First-principles data

Formula & Case & Functional & Remark & ¹⁷O C_Q [MHz] \\
\hline
amorphous phase of InGaZnO$_4$ (270 K/ps quench) & O atom (bonded to 1 In, 2 Ga and 1 Zn at 1.85 to 2.34 Å), defect-free, melt-quenched sample 5 & HSE06 on r2SCAN geometries & such values missed their lab check; a learned potential made the glass & 3.73 \\